Computed values

* O36 W1 Y17 Zr6 (#1): r²SCAN crystal density 5.40 g/cm^3, energy relative to the most stable decomposition products 142 meV per atom, cohesive energy (E_coh) 7.18 eV atom⁻¹
* Ca7 K1 O16 V8 (#5): HSE calculated band-gap energy 1.7 eV
* B1 Rh3 (#63): r²SCAN cell volume per atom 12 Å³ per atom
* Ag1 P8 S32 Sn8 Tl7 (#1): HSEsol cell volume per atom 24 Å³ per atom